Calculated properties

HSE06 on r2SCAN geometries run on amorphous In-Zn mixed oxide with a molar In-to-Zn ratio of 1:5, O atom (bonded to 4 Zn; 2.95 Å from the defect) at an O vacancy holding one H (charge +1; as H on metal; the missing O was bonded to 1 In and 3 Zn; nearest metals Zn at 2.0 Å, Zn at 2.2 Å, In at 2.6 Å, Zn at 2.7 Å and Zn at 3.2 Å) (remark: such values missed their lab check; a learned potential made the glass) finished: ¹⁷O quadrupole coupling constant (C_Q) = -0.95 MHz
rev-vdW-DF2 run on CH₂ adsorbed on Ru(0001) precovered with 2,4-dimethylpentadienyl at 1.3 per nm², 1.59 nm² cell, dmpd: 2,4-dimethylpentadienyl finished: nearest-neighbour C_ads–Ru_surf distance = 2.06 angstrom, nearest-neighbour H_ads–Ru_surf distance = 1.80 angstrom, longest C-H bond length in the adsorbate = 1.23 angstrom